Calculated properties

| crystal | symmetry | case | theory | remark | result | experiment |
|---|---|---|---|---|---|---|
| ilmenite-type ZnGeO3 | R-3 | Cu substituting for Zn, 1 in 8 | SOGGA | - | calculated largest E_g near the Fermi energy 1.243 eV; calculated HOMO-LUMO gap 0.000 eV | - |
| HfSn4S9Se | Cm | sheet, 1 layer | r²SCAN+D3(BJ) | - | VBM depth below vacuum 6.51 eV | - |
| rhombohedral UCdO4 | #166 | Ga(Cd) defect, 1 in 4 | PBEsol | - | unit cell dimension a 3.769 angstrom; unit-cell parameter c 17.98 angstrom; average distance from the dopant site to its 8 nearest neighbors 2.267 angstrom; lattice volume change on a per-atom basis -1.005 % | - |
| tetragonal MgLa2Zn4Si3 | #115 | Ni(Zn) defect (site 3 of 3), 12.5% Ni | vdW-DF2 | doubtful | density of states within about 0.4 eV of the Fermi energy 0.289 states/eV per atom | - |
| cubic Rb2NaRuF6(110) | #225 | 6.0 Å film | r2SCAN | - | maximum site-projected spin moment 0.689 Bohr magnetons | - |
| orthorhombic Ir4SnPb3 | #44 | - | r2SCAN | - | mean bond length at the Pb site for 6-fold coordination 2.779 angstrom | - |
| triclinic Ta4VMoC4 | #2 | Va(Ta)⁰ defect (site 1 of 2), 30-atom cell | r2SCAN | - | density of states within about 0.4 eV of the Fermi energy 0.391 states/eV per atom | - |
| orthorhombic WIr2Al8(001) | #71 | 11.0 Å film | r2SCAN | - | mean distance to the closest neighbouring atom 2.545 angstrom; slab thickness between the outermost nuclei 9.529 angstrom; min. internuclear distance 2.440 angstrom | - |
| monoclinic Mg3Zn2CdS3Se3 | #8 | - | AM05 | doubtful: it includes the strain energy of another functional's geometry | mixing energy relative to MgZnSSe and MgCdSSe in the Cm structure 4.764 meV/atom | - |
| Hg | P63/mmc | (10-10) surface, 11.0 Å film | HSE06 | - | WF 4.31 eV | Hg (solid, R-3m): work function = 4.49 eV (83 to 234 K, photoelectric threshold) |
| wurtzite MgSe | #186 | Bi(Mg) defect, 1 in 24 | MACE-MPA-0+D3(BJ) (machine-learned potential) | - | ΔE_sub 3.00 eV | - |
| tetragonal Nb2Pd9Sb | #123 | Cr(Nb) defect, 1 in 4 | PBEsol+DMFT | - | maximum dynamically screened moment of a d shell in the paramagnetic state 4.481 Bohr magnetons; instantaneous d-shell moment (maximum over sites) 4.543 Bohr magnetons | - |